NbAs₂S₂ [P3̄m1, #164] / r2SCAN+D3 / magnetization M: 0.00 μ_B/atom
Ir₃Zn₂Ge [P6̄2m, #189] / r2SCAN / density ρ: 15.30 g/cm3 / formation energy with respect to competing phases: 97 meV per atom / E_coh: 4.86 eV atom⁻¹ / density of states at the Fermi level: 0.51 per eV per atom
Cs2Pb2ClF5 [Imm2] / r2SCAN, of the electrons alone, at long wavelengths / optical birefringence: 0.106 / index of refraction (n): 1.711
PaNpO₆ [Fm3̄m, #225] / PBEsol / maximum zone-center phonon frequency without the nonanalytic correction: 837 1/cm